DFT results

According to TM, PbRhF6 (R-3m) (on the lattice of BaRhF6) has a density of states within about 0.2 eV of the Fermi energy of 0.717 states/eV per atom, a spin polarisation in the vicinity of the Fermi level of -97.09 % and a largest local magnetic moment (spin contribution) of 0.647 μ_B. According to TPSS, ZrRhPdPt (Pmmm) has a density of states within about 0.2 eV of the Fermi energy of 0.756 states/eV per atom and a Fermi velocity averaged over the Fermi surface of 3.327 10⁵ m/s. At the HISS level, tetragonal LaIr$_2$Zn$_2$ (No. 139) (+1.8% shear, axes [100] and [001]) shows a density of states within about 0.2 eV of the Fermi energy of 0.279 states/eV per atom, an energy relative to the unstrained structure of 0.513 meV/atom and a shearing stress of 0.449 GPa. According to PBEsol, rhombohedral Y$_4$Au$_2$InGa (No. 166) has a density of states within about 0.2 eV of the Fermi energy of 0.809 states/eV per atom. At the LDA level, MgIn3 (Pm-3m) shows a density of states within about 0.2 eV of the Fermi energy of 0.370 states/eV per atom. According to PBEsol, URuGa5 (P4/mmm) (+2.4% shear strain between [110] and [001]) (remark: not the ground state) has a density of states within about 0.2 eV of the Fermi energy of 0.836 states/eV per atom, a spin polarisation in the vicinity of the Fermi level of 6.55 %, a largest local magnetic moment (spin contribution) of 1.303 μ_B, an energy relative to the unstrained structure of 2.939 meV/atom and a shearing stress of 2.231 GPa. At the PBEsol level, tetragonal YSc$_4$Mn$_5$ (No. 123) shows a density of states within about 0.2 eV of the Fermi energy of 1.468 states/eV per atom, a spin polarisation in the vicinity of the Fermi level of -63.39 % and a largest local magnetic moment (spin contribution) of 2.850 μ_B. According to HSE12s, tetragonal Co$_3$Cu$_5$ (No. 123) has a density of states within about 0.2 eV of the Fermi energy of 0.331 states/eV per atom, a spin polarisation in the vicinity of the Fermi level of -35.85 % and a largest local magnetic moment (spin contribution) of 2.413 μ_B. According to HSE06+D3(BJ), trigonal Pt$_2$PdSe$_6$ (No. 162) (+0.75% shear, axes [11-20] and [1-100]) has a density of states within about 0.2 eV of the Fermi energy of 0.174 states/eV per atom, an energy relative to the unstrained structure of 0.246 meV/atom and a shearing stress of 0.547 GPa. At the r2SCAN level, cubic CdO (No. 225) (+0.8% (001) biaxial strain) shows a density of states within about 0.2 eV of the Fermi energy of 0.051 states/eV per atom, an energy relative to the unstrained structure of 1.029 meV/atom and an avg. in-plane stress (+ = tension) of 1.695 GPa. At the r2SCAN+D3(BJ) level, trigonal GeSnS$_2$Te$_2$ (No. 164) (in the HfSnS$_2$Te$_2$ lattice) shows a density of states within about 0.2 eV of the Fermi energy of 0.315 states/eV per atom. According to TPSS, rhombohedral BaPdCuGa (No. 160) has a density of states within about 0.2 eV of the Fermi energy of 0.649 states/eV per atom. According to r2SCAN+SOC, ScTi2As (Cmcm) (on the lattice of ScZr2As) has a density of states within about 0.2 eV of the Fermi energy of 1.230 states/eV per atom. According to LDA, tetragonal Ca$_5$In$_4$Al (No. 123) has a density of states within about 0.2 eV of the Fermi energy of 0.468 states/eV per atom. According to OFR2, tetragonal Cr$_4$Ru (No. 87) (-3% (100) biaxial strain) has a density of states within about 0.2 eV of the Fermi energy of 1.091 states/eV per atom. At the HSE06 level, tetragonal Co$_4$ZnAl$_3$ (No. 123) shows a density of states within about 0.2 eV of the Fermi energy of 0.179 states/eV per atom, an isotropic shear modulus μ (Hill approximation) of 138.4 GPa, a Hill-averaged Young's modulus of 335.4 GPa, a C$_{11}$ of 354.3 GPa, a C$_{12}$ of 115.6 GPa and a C$_{13}$ of 117.8 GPa.